Calculated properties

zinc-blende SiGe (F-43m), Co on Si's site, an ordered alloy, charge -2, spin 3/2, about Td symmetry by PBEsol on HSE06 geometries => N↑ − N↓ summed over all Co atoms 1.76 electrons, N↑ − N↓ summed over all Ge atoms 0.67 electrons, N↑ − N↓ summed over all Si atoms 0.57 electrons
Si2N2O (Cmc21, #36), cobalt incorporated on the silicon sublattice (Co(Si)), charge state 0, total spin 5/2, approximate point group C1 by HSE06 hybrid DFT => N↑ − N↓ summed over all Co atoms 3.18 electrons, N↑ − N↓ summed over all N atoms 1.38 electrons, N↑ − N↓ summed over all O atoms 0.32 electrons, N↑ − N↓ summed over all Si atoms 0.12 electrons